Computed values

amorphous 10:1:1 indium-gallium-zinc oxide, O atom (bonded to 4 In; 2.79 Å from the defect) at interstitial H (charge -1; as a hydroxyl; nearest metals In at 2.6 Å, In at 2.7 Å, In at 2.7 Å, In at 2.8 Å and In at 2.9 Å) by HSE06 on r2SCAN geometries (remark: such values missed their lab check; a learned potential made the glass; it may ionize in a larger cell; metals trap two of the electrons, and in HSE06 such forms are almost never as stable as charge +1) → C_Q(¹⁷O) 2.22 MHz
HfSiO4 [I41/amd], P on Si's site next to interstitial H, charge 0, Cs symmetry, local vibrational mode: the highest of 6, mainly a stretch of P-H by DFT (r2SCAN) → fraction of the mode's kinetic energy localized on the defect's H atom 0.98, vibration angle of the defect's H atom with respect to the c-axis 61 °
amorphous SiO2 with a surface OH density of 4.1 nm⁻², etch step (*O)3SiF + H2O(g) + H2O(g) → (*O)2SiF(OH) + *OH + H2O(g) (H2O breaking the Si-O back bond, with a second H2O as the proton's relay), central Si with r(Si–F) = 1.58 Å and r(Si–O) = 1.60, 1.61, 1.63 Å before reaction, scissile bond 1.61 Å, A_cell = 1.45 nm² by transition-state theory on HSE06-D3(BJ)//r2SCAN+rVV10 with a CCSD(T) cluster correction (remark: r2SCAN+rVV10 missed its lab check on barriers; a higher saddle may lie on the way; one patch of a glass that a learned potential made; one site of one small amorphous model; other bonds change too; the reference surface relaxed to a lower form; the surface is metastable, as it has a lower form) → log10 of the elementary-step rate constant in s⁻¹ from the adsorbed state at T = 25 °C -7.7, log10 of the elementary-step rate constant in s⁻¹ from the adsorbed state at T = 250 °C -0.4, log10 of the elementary-step rate constant in s⁻¹ from the adsorbed state at T = 600 °C 3.4
Mo(cyclo[C(CHCH3)CHCHCHCHCH]) adsorbed on Mo(111) by rev-vdW-DF2 → net Bader charge of the adsorbate -0.38 e, ΔΦ upon adsorption (1 adsorbate per 1.2 nm²) -0.44 eV, maximum harmonic vibrational wavenumber of the adsorbate 3115 1/cm